Compound & Symmetry & Functional & Result \\
\hline
RbHgBrCl2 & Cmcm & r2SCAN+rVV10 shifted to the HSE06 gap & static index of refraction (electronic only) 1.87; optical permittivity ε$_{opt}$ 3.50; n at 589 nm 1.94; birefringence Δn at long wavelengths 0.038; birefringence (λ = 589 nm) 0.017; reciprocal dispersive power 17 \\
Bi$_2$Ba$_2$KO$_7$ & I4mm & r²SCAN & Im ε$_{inter}$ at ħω = 0.5 eV 0.00; Im ε$_{inter}$ at ħω = 0.75 eV 0.00; Im ε$_{inter}$ at ħω = 1 eV 1.4; Im ε$_{inter}$ at ħω = 1.25 eV 5.2; Im ε$_{inter}$ at ħω = 1.5 eV 5.0; Im ε$_{inter}$ at ħω = 2 eV 0.11 \\